Simulation summary

Cu2PdFe [No. 99], uniaxial strain ∥ [100]: -1% by WC -> average DOS within approximately ±0.2 eV of the Fermi level 0.594 states/eV per atom, average Fermi velocity 4.324 10⁵ m/s, near-E_F spin polarization -44.43 %, maximum local spin moment 2.825 Bohr magnetons
VTa2N3 [No. 38] by HISS+SOC -> average DOS within approximately ±0.2 eV of the Fermi level 0.029 states/eV per atom
ScZnCoGa [F-43m] by PBEsol -> average DOS within approximately ±0.2 eV of the Fermi level 0.710 states/eV per atom, average Fermi velocity 3.505 10⁵ m/s, shear modulus (VRH average) 35.94 GPa, Young's modulus (Voigt–Reuss–Hill average) 98.49 GPa, elastic modulus C11 149.4 GPa, elastic modulus C12 115.2 GPa
Cu2Ca3 [No. 164] by r2SCAN+SOC -> average DOS within approximately ±0.2 eV of the Fermi level 0.892 states/eV per atom
MgZr3 [No. 47] by optB86b-vdW -> average DOS within approximately ±0.2 eV of the Fermi level 1.050 states/eV per atom
AgCuGa [P-6m2] by HSE06 -> average DOS within approximately ±0.2 eV of the Fermi level 0.218 states/eV per atom, average Fermi velocity 11.76 10⁵ m/s, shear modulus (VRH average) 35.30 GPa, Young's modulus (Voigt–Reuss–Hill average) 94.26 GPa, elastic modulus C11 169.7 GPa, elastic modulus C12 79.28 GPa
MnGa2 [P4/mmm] by r2SCAN+SOC -> average DOS within approximately ±0.2 eV of the Fermi level 0.401 states/eV per atom, maximum local spin moment 2.504 Bohr magnetons, largest absolute orbital contribution to an atom's magnetic moment 0.002 Bohr magnetons
MoTaAs2 [No. 44] by r2SCAN -> average DOS within approximately ±0.2 eV of the Fermi level 0.336 states/eV per atom, average Fermi velocity 4.885 10⁵ m/s, Drude ħω_p (rms average over x, y and z) 3.662 eV, direction-averaged resistivity scaling figure of merit (ρ_0λ) 19.22 10⁻¹⁶ Ω m²
GaPt2Mg [No. 139] by TPSS -> average DOS within approximately ±0.2 eV of the Fermi level 0.214 states/eV per atom, average Fermi velocity 10.78 10⁵ m/s
Zr3NiO [Cmcm] by vdW-DF2 -> average DOS within approximately ±0.2 eV of the Fermi level 0.773 states/eV per atom
InPd2Sr [No. 194], uniaxial strain ∥ [11-20]: +1% by r2SCAN -> average DOS within approximately ±0.2 eV of the Fermi level 0.460 states/eV per atom, E(ε) − E(0) 0.407 meV atom⁻¹, axial stress under uniaxial loading (tensile positive) 0.745 GPa
Al3NiRu2 [No. 164], +1.5% (0001) biaxial strain by rSCAN -> average DOS within approximately ±0.2 eV of the Fermi level 0.225 states/eV per atom
Ga2Ni2La [No. 139] by LDA -> average DOS within approximately ±0.2 eV of the Fermi level 0.806 states/eV per atom
Nb5TaSn2 [P-4m2] by r2SCAN+SOC -> average DOS within approximately ±0.2 eV of the Fermi level 1.183 states/eV per atom
Ag5Ba [No. 191] by OFR2 -> average DOS within approximately ±0.2 eV of the Fermi level 0.503 states/eV per atom
ZrRh2 [P63/mmc] by PBEsol -> average DOS within approximately ±0.2 eV of the Fermi level 0.538 states/eV per atom, shear modulus (VRH average) 62.19 GPa, Young's modulus (Voigt–Reuss–Hill average) 169.8 GPa, elastic modulus C11 325.9 GPa, elastic modulus C12 193.7 GPa, elastic modulus C13 120.2 GPa
MnFeS2 [P-4m2] by vdW-DF-cx -> average DOS within approximately ±0.2 eV of the Fermi level 0.965 states/eV per atom, average Fermi velocity 2.199 10⁵ m/s, near-E_F spin polarization -44.89 %, maximum local spin moment 1.012 Bohr magnetons
GaAg2Rh [No. 123] by r2SCAN -> average DOS within approximately ±0.2 eV of the Fermi level 0.218 states/eV per atom, average Fermi velocity 6.666 10⁵ m/s, Drude ħω_p (rms average over x, y and z) 4.488 eV, basal-plane Drude plasma energy ħω_p 5.057 eV, ħω_p,c 3.044 eV, direction-averaged resistivity scaling figure of merit (ρ_0λ) 19.85 10⁻¹⁶ Ω m²
Sc2CuSi2 [P4/mbm] by r2SCAN -> average DOS within approximately ±0.2 eV of the Fermi level 0.500 states/eV per atom
ordered Sn0.5Ge0.2Si0.3 [No. 44] by rev-vdW-DF2 -> average DOS within approximately ±0.2 eV of the Fermi level 0.117 states/eV per atom
AlZn2Cd4 [No. 139] by HISS+SOC -> average DOS within approximately ±0.2 eV of the Fermi level 0.327 states/eV per atom
Co3CaB [No. 221] by r2SCAN+SOC (remark: doubtful: the run may have ended in a false, metastable or unconverged electronic or spin state) -> average DOS within approximately ±0.2 eV of the Fermi level 1.552 states/eV per atom, maximum local spin moment 1.389 Bohr magnetons, largest absolute orbital contribution to an atom's magnetic moment 0.186 Bohr magnetons
ordered Mo0.5W0.5C [No. 194] by EV93 -> average DOS within approximately ±0.2 eV of the Fermi level 0.276 states/eV per atom
InScYb2O [No. 123] by optB88-vdW -> average DOS within approximately ±0.2 eV of the Fermi level 0.383 states/eV per atom